Calculated properties

- amorphous HfO2/amorphous InGa3Zn2O8 heterostructure, In atom (bonded to 6 O at 2.05 to 2.35 Å; 3.6 Å from the defect's centre; 2.4 Å into the amorphous InGa3Zn2O8 from the interface) at an O vacancy with added 2 H (charge +4; 1.0 Å into the amorphous HfO2 from the interface) in a stack: HSE06 (remark: one small model of the interface; includes a wider rearrangement of the stack; the passivant doesn't stay bonded at the defect) IAO partial charge on In in the ground state 1.20 e
- Si (space group #227), Si-site Ru at a perfect (undissociated) screw dislocation, Burgers vector 1/2⟨110⟩, line along ⟨110⟩, core structure: glide set, reconstructed with a double period, one defect per 15.4 Å of line: r²SCAN Ru nearest-neighbour distance at the dislocation core (q = 0) 2.33 angstrom, Loewdin partial charge of the ruthenium atom at the dislocation core, for overall defect charge 0 0.12 e, distance of the lowest-energy site from the dislocation core centre, charge state 0 3.4 angstrom, ΔV/V (Voronoi) of its most favorable site in the clean core (q = 0) 1.9 %
- zircon-type HfO4Si, nitrogen atom occupying an oxygen lattice site adjacent to a silicon-on-hafnium antisite defect, charge -1, atom: Si with 1 N at 1.71 Å, 4 O at 1.74 to 2.06 Å and 1 Si at 2.61 Å, part of the defect: HSE06 ΔSCF on r2SCAN geometries (remark: such values missed their lab check; the frozen core may make Si's shifts 10 to 20% too large) binding-energy shift of the Si 2p photoemission peak from its position in the defect-free material 1.26 eV
- amorphous In-Ga-Zn-O (In:Ga:Zn = 3:2:1), In atom (bonded to 5 O; 3.07 Å from the defect) at interstitial H (charge -1; as a hydroxyl; nearest metals In at 2.4 Å, Zn at 2.4 Å, In at 2.5 Å, Ga at 2.6 Å and In at 3.1 Å): r²SCAN (remark: such values missed their lab check, which had only other elements; a learned potential made the glass; metals trap two of the electrons, and in HSE06 such forms are almost never as stable as charge +1) C_Q (e²qQ/h) of ¹¹⁵In -117 MHz, EFG tensor asymmetry 0.84
- SiO2(101) (α-cristobalite, single SiOH: 4.9 nm⁻²), O atom (in ClH2NOV; bonded to V; accepting 2 H bonds from O) of the adsorbed product of the step O-VOCl2* + NH3 → O-VOCl(NH2)* + HCl (earlier: VOCl3 binds at O-H and loses Cl as HCl), θ = 0.61 nm⁻²: PBEsol ΔSCF on r2SCAN+rVV10 geometries (remark: its lab check passed, but had no case like this; the product may have lower forms) O 1s binding energy (referenced to the vacuum level of the adsorbate-free surface, calibrated to one measured line) 537.40 eV, O 1s CLS relative to the substrate component -0.54 eV
- amorphous oxide of Ga and Zn in the atomic ratio 1:5, O atom (neighbours Zn at 1.93 Å (which has 4 O), Zn at 2.01 Å (5 O), Zn at 2.04 Å (4 O), Zn at 2.08 Å (4 O)), quenched, defect-free, sample ID 4, 1 eV broadening applied, energy calibrant: measured ZnO peak: r2SCAN with half a core hole (remark: such values missed their lab check; a learned potential made the glass) O K-edge absorption onset at a cross section of 0.25 Mb 531.38 eV, intensity-weighted mean energy of the O K-edge absorption (528–548 eV) 539.04 eV, O K-edge XAS peak position (1st of 2 peaks) 534.6 eV, energy of the 2nd of 2 peaks in the O K-edge XANES 542.2 eV
- H-terminated Si(001)-(2×1), neutral Al atom on Si's site, A_cell = 2.36 nm²: r2SCAN+rVV10 (remark: a state is metallic, and so sensitive to the k-mesh) Hirshfeld charge of the Al atom (in the second atomic layer) 0.06 e, Hirshfeld charge of the Al atom (in the fourth atomic layer (between the dimer rows)) 0.05 e, Hirshfeld charge of the Al atom (in the ninth atomic layer) 0.05 e
- AsGa, nitrogen atom occupying an arsenic lattice site adjacent to an oxygen atom occupying an arsenic lattice site, charge 0, spin 1/2, about Cs symmetry, nucleus: Ga with 1 N at 2.07 Å and 2 As at 2.55 Å, with the most spin: DD-PBE0 on HSE06 geometries (remark: this charge is never the stable one; the isotropic part lacks core polarization) isotropic hyperfine parameter a(⁶⁹Ga) 2100 MHz, Ga-69 dipolar hyperfine constant A_dip (A∥ = A_iso + 2A_dip) 62.6 MHz